Simulation summary

compound	space group	system	functional	result
Zn2GeO4	I-42d	(110) surface, 5.0 Å film	PET-OMAD-S (machine-learned potential)	γ_surf 0.80 J/m²
ordered In0.5Ga0.5Sb	P3m1	Sb(In)^{0} center, supercell size: 36 atoms, reference: pure elements	SevenNet-0+D3(BJ) (machine-learned potential)	E_form 0.72 eV
SiC	Imm2	V(Si)^{0} center, +2.25% biaxial strain in the (110) plane, 32-atom supercell	rVV10	total spin magnetic moment of the cell 2 Bohr magnetons; largest local spin magnetic moment μ_spin 0.324 Bohr magnetons
B2 ZrRu	-	-	r²SCAN+rVV10	DOS within ~0.4 eV of E_F 0.296 states/eV per atom